r2SCAN+rVV10 gives intermetallic Zr2TiV6Mn3 (space group Immm) (uniaxial strain ∥ [001]: +1%, transverse dimensions constant) a density of states within about 0.4 eV of the Fermi level of 1.008 states/eV per atom.
SevenNet-0 (machine-learned potential) gives ordered TaSb0.5As0.25P0.25 (space group P-3m1) an elastic constant C44 of 56.61 GPa and a Poisson's ratio (Hill average) of 0.434.
DFT (r2SCAN) gives K4PtP2 (space group R-3m) a lattice constant a of 5.542 Å, a lattice constant c of 26.59 Å, a density of 2.912 g/cm³ and a mean distance to the nearest neighbour of 2.868 Å.
HSEsol gives Cu2AgAsSeS3 (space group Cm) a calculated band gap of 0.77 eV.